First-principles data

When an atomically thin sheet of 3R-MoS₂ (2 layers) is calculated with PET-MAD-S 1.6+D3(BJ) (machine-learned potential), the cleavage energy is 0.51 J/m².
When the (11-20) surface of AlCu [P-6m2] (9.7 Å film) is calculated with EAM (force field), the surface energy is 1.43 J/m².
When HfZr₂Se₆ [#148] is calculated with HSE06@PBE, the calculated smallest direct gap is 1.968 eV.
When a neutral missing nitrogen atom (v_N) in Al₂NP [#160] (28-atom cell, from the pure elements) is calculated with MACE-MPA-0 (machine-learned potential), the formation energy is 3.57 eV.
When YbTlSSe (112̄0) [#160] (6.3 Å film) is calculated with DFT (PBE), the mean distance to the nearest neighbour is 2.800 Å, the distance between the film's outermost nuclei is 4.496 Å and the shortest distance between two atoms is 2.688 Å.
When Al₄AsP₃ [#215] is calculated with r2SCAN meta-GGA, the formation energy is -0.71 eV per atom.
When NbSnS₂Se₂ [#6] is calculated with PBE+D3(BJ), the lattice constant a is 5.793 Å, the lattice constant b is 3.594 Å, the lattice constant c is 6.636 Å, the density is 5.213 g/cm³, the mean distance to the nearest neighbour is 2.530 Å and the β of the conventional cell is 91.20 °.
When vacancy-ordered double perovskite Cs₂SnCl₆ (111) (6.0 Å film) is calculated with DFT-LDA, the electron affinity is 4.12 eV.
When the (11-20) surface of Al2CS [R3m] (6.9 Å film) is calculated with HSE06@PBE, the calculated smallest direct gap is 2.052 eV.
We ran SevenNet-0 (machine-learned potential) on Ti₃Nb₃Bi₂ [#155] and found that its formation energy is -0.06 eV per atom.
We ran PBE+D3(BJ) on an atomically thin sheet of W₂SSe₃ [#10] (2 layers) and found that its electron affinity is 3.55 eV.
When MgZnO₂ (101̄0) [#166] (5.2 Å film) is calculated with DFT (PBEsol), the ionization potential is 4.08 eV.
When δ-WN [P-6m2] is calculated with PW91, the density of states within about 0.2 eV of the Fermi level is 0.494 states/eV per atom and the mean Fermi velocity is 7.250 10⁵ m/s.
When vacancy-ordered double perovskite Cs₂TeI₆ (111) (13.4 Å film) is calculated with PBE0@PBE, the calculated smallest direct gap is 2.869 eV.
We ran r2SCAN meta-GGA on phosphorus substituting for silicon (P_Si) (site 2 of 3) in NbSi₃C₄ [#156] (1 in 12) and found that its lattice constant a is 3.118 Å, its lattice constant c is 10.66 Å, its mean distance from the doped site to its 4 nearest neighbours is 1.820 Å and its change in volume per atom is -0.608 %.
We ran r2SCAN meta-GGA on β-Ge3N4 [P63/m] and found that its formation energy is -0.16 eV per atom. Measurements on Ge3N4 (phase not stated) find a formation enthalpy of -67 kJ/mol, or -0.099 eV/atom (298 K).